gas-phase dissociation PdMe⁻ → Pd⁻ + CH3 by ωB97M-V//ωB97X-D3(BJ) (remark: not checked against measurements) -> energy change on dissociation at 0 K 2.38 eV
glassy InGaZnO4, Ga atom (with a share of the trapped electrons; neighbours O at 1.87, 1.89 and 1.96 Å; nearest metal In at 2.63 Å; 1.69 Å from the defect) at an O vacancy (charge 0; the missing O was bonded to 2 In and 1 Ga; nearest metals Ga at 1.7 Å, In at 1.9 Å, In at 2.7 Å, In at 3.5 Å and In at 3.6 Å) by LAK ΔSCF on r2SCAN geometries (remark: not checked against measurements; a learned potential made the glass) -> Ga 2p binding energy relative to the average for gallium in the defect-free film -0.65 eV